| compound | space group | theory | result |
|---|---|---|---|
| YMnRuSi2 | I-4m2 | PBEsol+DMFT | largest lasting moment of a d shell in the paramagnet 2.607 μB; largest instantaneous moment of a d shell 2.984 μB |
| BaAg2O2 | I41/amd | PET-OMat-S (machine-learned potential) | volume 19.3 Å³ per atom |